Calculated properties

| crystal | space group | system | method | remark | result |
|---|---|---|---|---|---|
| ordered Hf0.5Zr0.5O2 | Pc, monoclinic | Mg(Hf)–V(O) pair, at an O site coordinated by 2 Hf and 1 Zr (mean distance 2.11 Å), magnetic moment 0 μB in charge state +2 and 1 μB in charge state +1 | DD-r2SCAN | one charge is never the lowest (negative U); one vibration describes it poorly; such values missed their lab check | effective phonon energy at charge +2, +2/+1 configuration coordinate 65 meV; effective phonon energy at charge +1, +2/+1 configuration coordinate 29 meV |
| wurtzite GaN | - | Fe(Ga)–V(N) pair, overall spin moment 5 μB when the defect charge is +3, 4 μB when it is +2, metastable arrangement when it is +3 | DFT-r2SCAN | one charge would lose its carrier to a band; such values missed their lab check | effective phonon energy at charge +3, +3/+2 configuration coordinate 20 meV; Franck–Condon shift dFC in charge state +2, from the geometry of charge state +3 0.42 eV; dimensionless Huang–Rhys coupling constant S for the defect relaxing in charge state +2 from its charge +3 geometry 15; effective phonon energy at charge +2, +3/+2 configuration coordinate 20 meV |